| compound | symmetry | case | theory | lowest zone-centre optic mode frequency (negative when imaginary) [cm-1] |
|---|---|---|---|---|
| wurtzite InN | P63mc | +1% biaxial strain in the (0001) plane | PBEsol | 85.95 |